Simulation summary

At the r²SCAN+D3(BJ) level, AlGa3Se4F4 (P3m1) (on the lattice of AlGa3S4F4) (remark: without LO-TO splitting) shows a highest zone-center phonon frequency of 829 cm⁻¹.
At the r2SCAN meta-GGA level, InLi2SScSe4Zn (Cm, monoclinic) shows a formation energy of -1.27 eV per atom.